| Formula | Symmetry | Case | measured | Theory | Remark | Calculated E_gap [eV] |
|---|---|---|---|---|---|---|
| InAlN2 | R3m | -0.8% biaxial strain in the (10-10) plane | Al0.5In0.5N (alloy, wurtzite, P63mc): optical gap = 2.56 eV (film, sputtered on sapphire, degenerate n-type 10^20-10^21 cm-3, Burstein-Moss shifted) | evGW0@r2SCAN | - | 2.0 |
| tetragonal AgIn₃As₂Se₂ | P4̄m2, #115 | - | - | rMS-RPBEl | - | 0.0 |
| orthorhombic VFeRhPt | Pmmm, #47 | +0.5% uniaxial strain along [001] | - | optB88-vdW | doubtful | 0.0 |
| orthorhombic AgAuSn₈ | C222, #21 | -2% biaxial strain in the (100) plane | - | r2SCAN | - | 0.0 |